Computed values

[PBE0] Sn2GeSiO8 (Cmm2), neutral O vacancy (site 3 of 4), 24-atom cell: calculated widest gap near the Fermi level = 2.933 eV, calculated gap between filled and empty levels = 2.933 eV
[GGA-PBE] BaTiO3 (barium titanate) (Pm, no. 6), neutral Ti vacancy defect, 30 atoms/cell: mean outward shift of the defect site's first shell of neighbours = 0.217 Å, largest shift of a host atom = 0.403 Å
[HSEsol] ScCu2InO4 (P-3m1, no. 164), N-on-O substitution (site 1 of 2), sublattice concentration 1/16: calculated widest gap near the Fermi level = 1.453 eV, calculated gap between filled and empty levels = 0.252 eV, net spin moment of the cell = 1 μB, largest spin moment on one atom = 0.348 μB
[DFT-LDA] (010) ordered ZnS0.5Se0.5 surface (Pmc21, no. 26), slab thickness = 20.5 Å: surface energy = 0.56 J/m²
[PBE+D3(BJ)] 1T-TaS2 (P-3m1), sheet, 1 layer: cleavage energy = 0.58 J/m²
[DFT-LDA] MoReS4 (Cm, no. 8), two-dimensional structure, N = 2 layers: cleavage energy = 0.34 J/m²
[r²SCAN] AgHF2 (silver bifluoride) (R-3m, no. 166), (10-10)-oriented surface, slab thickness = 8.9 Å: surface energy = 0.33 J/m²
[r2SCAN+rVV10] WHfSTe3 (P3m1, no. 156), Ta-on-Hf substitution, sublattice concentration 1/4: density of states within about 0.4 eV of the Fermi level = 0.434 states/eV per atom
[HSE06@PBE] (11-20) ordered Cd0.5Mg0.5S0.5Te0.5 surface (P3m1, no. 156), slab thickness = 6.5 Å: electron affinity = 3.45 eV
[GGA-PBEsol] Au2O3 (gold(III) oxide) (Fdd2, no. 43), (010)-oriented surface, slab thickness = 9.6 Å: surface energy = 1.31 J/m²
[r²SCAN] (11-20) KCaCO3F surface (P-6m2, no. 187), slab thickness = 7.7 Å (remark: doubtful: it includes the strain energy of another functional's geometry): surface energy = 0.55 J/m²
[r2SCAN+rVV10] InGa3Te4 (P3m1), Cl substituting for Te (site 2 of 4), 25% Cl (remark: doubtful: the moment doesn't fit the electron count, so bands are partly filled on this k-mesh): calculated gap between filled and empty levels = 0.000 eV
[SevenNet-0+D3(BJ) (machine-learned potential)] SrPbHfTiO6 (Pmmm, no. 47): formation energy = -2.94 eV per atom
[DFT-LDA] alpha-GeSe (Pnma): formation energy = -0.23 eV per atom; vs measured: formation enthalpy = -50.3 kJ/mol (298.15 K)
[PET-MAD-S 1.6 (machine-learned potential)] ordered Ga0.875Al0.125Sb0.25P0.125As0.625 (Pm, no. 6): volume = 23.9 Å³ per atom
[GGA-PBEsol] (110) fcc nickel surface, slab thickness = 11.2 Å: magnetic moment = 0.68 μB per atom
[r²SCAN] PdP2 (palladium diphosphide) (C2/c, no. 15), (100)-oriented surface, slab thickness = 5.9 Å: electron affinity = 4.90 eV
[GGA-PBE] (11-20) w-aluminum nitride surface, slab thickness = 9.4 Å: ionization energy = 5.83 eV; vs measured: AlN (P63mc): ionisation energy = 9.5 eV (air-exposed epitaxial film, unchanged after sputter and anneal, synchrotron ARUPS)
[HSE06@PBE] Al3AsSb2 (Imm2, no. 44), neutral antisite Sb on the As sublattice, 30 atoms/cell: calculated widest gap near the Fermi level = 1.594 eV, calculated gap between filled and empty levels = 1.594 eV
[PET-OMat-S (machine-learned potential)] Mo3CrN4 (P-3m1): lowest optical phonon at the zone centre (negative if imaginary) = 119.8 cm⁻¹
[GGA-PBE] MoP2 (molybdenum diphosphide) (C2/m, no. 12), (100)-oriented surface, slab thickness = 3.7 Å: work function = 4.60 eV
[r²SCAN] InAs (indium arsenide), slab cut parallel to the (110) plane, ca. 13 Å thick: ionization energy = 5.09 eV
[HSE06@PBE] LaYAl2O6 (R32, no. 155), Bi-on-Y substitution, sublattice concentration 1/4: calculated widest gap near the Fermi level = 5.488 eV, calculated gap between filled and empty levels = 5.488 eV
[GGA-PBEsol] K3SbS4 (potassium thioantimonate) (I-43m, no. 217), (001)-oriented surface, slab thickness = 11.5 Å: calculated smallest direct gap = 2.171 eV